| formula | symmetry | system | theory | remark | base-10 logarithm of the diffusivity D (m²/s) at 100 °C | base-10 logarithm of the diffusivity D (m²/s) at 400 °C | base-10 logarithm of the diffusivity D (m²/s) at 800 °C | apparent activation energy of the diffusion coefficient at 400 °C [eV] | log10 of the diffusion pre-exponential factor D0 (m²/s) at 400 °C |
|---|---|---|---|---|---|---|---|---|---|
| TiAlN2 | I41/amd | He migration by the interstitial mechanism, in the fastest direction, along [001] | PBEsol + harmonic transition-state theory on rescaled r²SCAN geometries and vibrations | not checked against measurements; most of the impurity would be trapped at vacancies, so a measured diffusivity would be lower | -10.3 | -8.6 | -7.8 | 0.28 | -6.5 |
| tantalum(III) nitride | P6̄m2 | interstitial Ar diffusion, kick-out configuration with Ar in place of N at the energy minimum, transport along the fastest axis [001] | RPBE + harmonic transition-state theory on rescaled r²SCAN geometries and vibrations | not checked against measurements; the small cell strains the interstitial, raising its energy; a lower, broken-up form of the interstitial isn't counted; the small cell strains the saddle, raising its energy; a lower path may have been missed; most of the impurity would be trapped at vacancies, so a measured diffusivity would be lower; reaching this path from the most stable site may cost more | -39.1 | -24.8 | -18.2 | 2.37 | -7.0 |